{"compound": "borophosphosilicate glass with three B and two P to 14 Si (modelled as Si28B6P4O75)", "system": "reaction P-O + CH3OH → P-OCH3 + H-O of one molecule with one P-O bond, at one 1.56 Å bond picked for a low transition state, with the attacked P bonded to 4 O, and the leaving O to 1 P and 1 Si at an angle of 147° to the bond", "method": "PBE0-D3(BJ) on r2SCAN+rVV10 geometries", "remark": "the glass is a bond-switching model; the highest of 2 saddles; the H passes by way of another atom; a higher saddle may lie on the way", "calculated HOMO–LUMO gap of the transition-state cell at Γ [eV]": 6.89}
{"compound": "amorphous phase of GeO2", "system": "reaction Ge-O + HCl → Ge-Cl + H-O of one molecule with one Ge-O bond, attack at the Ge of one GeO4 unit, 1.74 Å bond taken as typical, leaving O shared by 2 Ge with a bridging angle of 127°", "method": "PBE0-D3(BJ) on r2SCAN+rVV10 geometries", "remark": "a learned potential made the glass; the attacked bond doesn't fully break", "calculated cell bandgap at the Γ point after the reaction [eV]": 5.20}
{"compound": "amorphous phase of Ga2O3", "system": "reaction Ga-O + HF → Ga-F + H-O of one molecule with one Ga-O bond, bond selected as typical, Ga–O distance 2.01 Å, first shell of 6 O for the attacked Ga and 3 Ga for the leaving O, Ga–O–Ga angles involving the bond 107°, 131°", "method": "PBE0-D3(BJ) on r2SCAN+rVV10 geometries", "remark": "a learned potential made the glass", "calculated electronic gap of the cell at k = 0 before the gas molecule enters [eV]": 4.38}
{"compound": "Si52N56H16 model of Si-rich a-SiN:H with 13% hydrogen content", "system": "reaction Si-H + H2 → Si-H + H2 of one molecule with one Si-H bond, at one 1.5 Å bond picked for a low transition state, with the attacked Si bonded to 1 H, 1 N and 2 Si, and the leaving H to 1 Si", "method": "PBE0-D3(BJ) on r2SCAN+rVV10 geometries", "remark": "the glass is a bond-switching model; a higher saddle may lie on the way", "calculated HOMO–LUMO gap of the transition-state cell at Γ [eV]": 3.52}
{"compound": "amorphous La2Si2O7", "system": "reaction La-O + H2 → La-H + H-O of one molecule with one La-O bond, at one 2.64 Å bond picked as typical, with the attacked La bonded to 8 O, and the leaving O to 1 Si and 3 La at angles of 94°, 98° and 113° to the bond", "method": "PBE0-D3(BJ) on r2SCAN+rVV10 geometries", "remark": "a learned potential made the glass", "calculated electronic gap of the cell at k = 0 before the gas molecule enters [eV]": 6.96, "calculated Γ-point band gap of the supercell in the pre-reaction complex [eV]": 7.04}
{"compound": "amorphous La2Hf2O7", "system": "reaction Hf-O + H2O → Hf-OH + H-O of one molecule with one Hf-O bond, at one 2.27 Å bond picked as typical, with the attacked Hf bonded to 6 O, and the leaving O to 2 Hf and 2 La at angles of 90°, 97° and 171° to the bond", "method": "PBE0-D3(BJ) on r2SCAN+rVV10 geometries", "remark": "a learned potential made the glass", "calculated electronic gap of the cell at k = 0 before the gas molecule enters [eV]": 6.05}
{"compound": "amorphous phase of SnO2", "system": "reaction Sn-O + H2 → Sn-H + H-O of one molecule with one Sn-O bond, single 2.05 Å bond picked for low TS energy, attacked Sn 5-fold coordinated by O, leaving O 3-fold coordinated by Sn with its other bonds at 102° and 131° to this one", "method": "PBE0-D3(BJ) on r2SCAN+rVV10 geometries", "remark": "a learned potential made the glass; reducing the cations instead may be far more favourable; the attacked bond doesn't fully break", "calculated cell bandgap at the Γ point after the reaction [eV]": 3.12}
{"compound": "amorphous phase of MgSiO3", "system": "reaction Si-O + HBr → Si-Br + H-O of one molecule with one Si-O bond, for a representative 1.62 Å bond between the Si under attack (bound to 4 O) and the leaving-group O (bound to 1 Si and 2 Mg, at 100° and 141° to the bond)", "method": "PBE0-D3(BJ) on r2SCAN+rVV10 geometries", "remark": "a learned potential made the glass; the molecule falls apart with no barrier; the attacked bond doesn't fully break", "calculated cell bandgap at the Γ point after the reaction [eV]": 5.86}
{"compound": "amorphous phase of ZrSiO4", "system": "reaction Si-O + NH3 → Si-NH2 + H-O of one molecule with one Si-O bond, attack at the Si of one SiO4 unit, 1.64 Å bond taken as typical, leaving O shared by 2 Si with a bridging angle of 120°", "method": "PBE0-D3(BJ) on r2SCAN+rVV10 geometries", "remark": "a learned potential made the glass; the highest of 2 saddles", "calculated HOMO–LUMO gap of the transition-state cell at Γ [eV]": 4.54}
{"compound": "amorphous phase of Al3O3N", "system": "reaction Al-O + HCl → Al-Cl + H-O of one molecule with one Al-O bond, for one 1.95 Å bond between the attacked Al (bound to 4 O, 1 N) and the leaving O (bound to 3 Al, at 109° and 138° to the bond), selected for a low-energy transition state", "method": "PBE0-D3(BJ) on r2SCAN+rVV10 geometries", "remark": "a learned potential made the glass; the molecule falls apart with no barrier", "calculated cell bandgap at the Γ point after the reaction [eV]": 5.61}
{"compound": "amorphous phase of HfAl2O5", "system": "reaction Hf-O + HBr → Hf-Br + H-O of one molecule with one Hf-O bond, at one 2.96 Å bond picked as typical, with the attacked Hf bonded to 6 O, and the leaving O to 3 Al at angles of 74°, 77° and 136° to the bond", "method": "r2SCAN+rVV10", "remark": "a learned potential made the glass", "calculated electronic gap of the cell at k = 0 before the gas molecule enters [eV]": 4.75}
{"compound": "amorphous GeS2", "system": "reaction Ge-S + H2S → Ge-SH + H-S of one molecule with one Ge-S bond, at one 2.21 Å bond picked as typical, with the attacked Ge bonded to 4 S, and the leaving S to 2 Ge at an angle of 98° to the bond", "method": "r2SCAN+rVV10", "remark": "a learned potential made the glass", "calculated electronic gap of the cell at k = 0 before the gas molecule enters [eV]": 1.50, "calculated Γ-point band gap of the supercell in the pre-reaction complex [eV]": 1.41, "calculated HOMO–LUMO gap of the transition-state cell at Γ [eV]": 1.48, "calculated cell bandgap at the Γ point after the reaction [eV]": 1.46}